| formula | symmetry | theory | density of states within about 0.2 eV of the Fermi level [states/eV per atom] |
|---|---|---|---|
| Ta3CrMo2 | P4/mmm | MS-B86bl | 0.763 |
| hexagonal Zr₃NiAuCuAl₃ | P-6 | hybrid DFT (HSE06) | 0.326 |